{"formula": "gaseous Ru(PhEt)⁻", "case": "quartet, anion of: (ethylbenzene)ruthenium", "xc": "PBE0-D3(BJ)//ωB97X-D3(BJ)", "remark": "the doublet is spin-contaminated, so the true gap may differ much", "electronic energy of the doublet relative to the quartet [eV]": 0.35}
{"formula": "gaseous MoCp2F2⁻", "case": "quartet, rearranged, anion of: bis(cyclopentadienyl)difluoromolybdenum", "xc": "PBE0-D3(BJ)//ωB97X-D3(BJ)", "electronic energy of the doublet relative to the quartet [eV]": 0.33}
{"formula": "gaseous MoS2⁻", "case": "quartet, anion of: molybdenum disulfide", "xc": "ωB97M-V//ωB97X-D3(BJ)", "remark": "the doublet is spin-contaminated, so the true gap may differ much", "electronic energy of the doublet relative to the quartet [eV]": 0.57}
{"formula": "gaseous PdS⁺", "case": "quartet, cation of: palladium monosulfide", "xc": "B2GP-PLYP-D3(BJ)//ωB97X-D3(BJ)", "remark": "the doublet is spin-contaminated, so the true gap may differ much", "electronic energy of the doublet relative to the quartet [eV]": 0.27}
{"formula": "gaseous RuCl3(NH2)⁻", "case": "quartet, anion of: amidotrichlororuthenium", "xc": "r2SCAN-D4//ωB97X-D3(BJ)", "remark": "a ground state's spin is unsure", "electronic energy of the doublet relative to the quartet [eV]": 0.26}
{"formula": "gaseous Ru(PH3)⁺", "case": "quartet, cation of: (phosphine)ruthenium", "xc": "ωB97M-V//ωB97X-D3(BJ)", "remark": "the doublet is spin-contaminated, so the true gap may differ much", "electronic energy of the doublet relative to the quartet [eV]": 0.51}
{"formula": "gaseous ZrCpH⁻", "case": "quartet, anion of: (cyclopentadienyl)hydridozirconium", "xc": "B2GP-PLYP-D3(BJ)//ωB97X-D3(BJ)", "remark": "the doublet is spin-contaminated, so the true gap may differ much; a ground state's spin is unsure", "electronic energy of the doublet relative to the quartet [eV]": 0.15}
{"formula": "gaseous Mo(EtCp)H2", "case": "name: (ethylcyclopentadienyl)dihydridomolybdenum", "xc": "B2GP-PLYP-D3(BJ)//ωB97X-D3(BJ)", "electronic energy of the doublet relative to the quartet [eV]": 0.13}
{"formula": "gaseous RhI⁺", "case": "quartet, cation of: rhodium monoiodide", "xc": "PBE0-D3(BJ)//ωB97X-D3(BJ)", "remark": "the doublet is spin-contaminated, so the true gap may differ much; a ground state's spin is unsure", "electronic energy of the doublet relative to the quartet [eV]": 0.23}
{"formula": "gaseous Ru(O2CH)", "case": "name: (formato)ruthenium", "xc": "r2SCAN-D4//ωB97X-D3(BJ)", "remark": "the doublet is spin-contaminated, so the true gap may differ much", "electronic energy of the doublet relative to the quartet [eV]": 0.46}
{"formula": "gaseous Re(OH)3⁺", "case": "quartet, cation of: trihydroxorhenium", "xc": "r2SCAN-D4//ωB97X-D3(BJ)", "remark": "a ground state's spin is unsure", "electronic energy of the doublet relative to the quartet [eV]": 0.20}
{"formula": "gaseous ZrH", "case": "name: zirconium monohydride", "xc": "r2SCAN-D4//ωB97X-D3(BJ)", "remark": "the doublet is spin-contaminated, so the true gap may differ much; a ground state's spin is unsure", "electronic energy of the doublet relative to the quartet [eV]": 0.24}
{"formula": "gaseous Ti(NH2)", "case": "name: amidotitanium", "xc": "r2SCAN-D4//ωB97X-D3(BJ)", "remark": "the doublet is spin-contaminated, so the true gap may differ much", "electronic energy of the doublet relative to the quartet [eV]": 0.42}
{"formula": "gaseous NbH2", "case": "name: niobium dihydride", "xc": "ωB97M-V//ωB97X-D3(BJ)", "remark": "the doublet is spin-contaminated, so the true gap may differ much", "electronic energy of the doublet relative to the quartet [eV]": 0.48}
{"formula": "gaseous MoBr4⁻", "case": "quartet, anion of: molybdenum tetrabromide", "xc": "r2SCAN-D4//ωB97X-D3(BJ)", "remark": "the doublet is spin-contaminated, so the true gap may differ much", "electronic energy of the doublet relative to the quartet [eV]": 0.50}
{"formula": "gaseous RhCp(OH2)⁻", "case": "quartet, in loosely held pieces, anion of: aqua(cyclopentadienyl)rhodium", "xc": "r2SCAN-D4//ωB97X-D3(BJ)", "electronic energy of the doublet relative to the quartet [eV]": 0.11}
{"formula": "gaseous Ni(O)H", "case": "name: hydridooxonickel", "xc": "B2GP-PLYP-D3(BJ)//ωB97X-D3(BJ)", "remark": "a ground state's spin is unsure", "electronic energy of the doublet relative to the quartet [eV]": 0.53}
{"formula": "gaseous PtCl2⁺", "case": "quartet, cation of: platinum dichloride", "xc": "PBE0-D3(BJ)//ωB97X-D3(BJ)", "electronic energy of the doublet relative to the quartet [eV]": 0.23}
{"formula": "gaseous MoCl2(CO)⁻", "case": "quartet, anion of: carbonyldichloromolybdenum", "xc": "ωB97M-V//ωB97X-D3(BJ)", "electronic energy of the doublet relative to the quartet [eV]": 0.22}
{"formula": "gaseous RuCl(CO)", "case": "name: carbonylchlororuthenium", "xc": "ωB97M-V//ωB97X-D3(BJ)", "remark": "a ground state's spin is unsure", "electronic energy of the doublet relative to the quartet [eV]": 0.14}
{"formula": "gaseous MoCl(CO)2", "case": "name: dicarbonylchloromolybdenum", "xc": "PBE0-D3(BJ)//ωB97X-D3(BJ)", "remark": "a ground state's spin is unsure", "electronic energy of the doublet relative to the quartet [eV]": 0.12}
{"formula": "gaseous Ti(NEtMe)", "case": "name: (ethylmethylamido)titanium", "xc": "B2GP-PLYP-D3(BJ)//ωB97X-D3(BJ)", "remark": "the doublet is spin-contaminated, so the true gap may differ much; a ground state's spin is unsure", "electronic energy of the doublet relative to the quartet [eV]": 0.32}
{"formula": "gaseous NbS", "case": "name: niobium monosulfide", "xc": "r2SCAN-D4//ωB97X-D3(BJ)", "remark": "the doublet is spin-contaminated, so the true gap may differ much", "electronic energy of the doublet relative to the quartet [eV]": 0.45}
{"formula": "gaseous TiCp", "case": "name: (cyclopentadienyl)titanium", "xc": "B2GP-PLYP-D3(BJ)//ωB97X-D3(BJ)", "remark": "the doublet is spin-contaminated, so the true gap may differ much; a ground state's spin is unsure", "electronic energy of the doublet relative to the quartet [eV]": 0.19}